Calculated properties

Task: estimate the r²SCAN+rVV10 result for monoclinic (P21/c) HfO2 with Ba on 6.25% of the cation sites and compensating vacancies on 3.12% of the O sites (clamped to the polar phase's (111) plane at 0% biaxial strain, in its own lowest orientation, one quasi-random Hf30Ba2O62 cell) (remark: the monoclinic phase is strongly distorted).
Answer: Z*(Ba), mean 2.83 e, Z*(Hf), mean 5.13 e and Z*(O), mean -2.57 e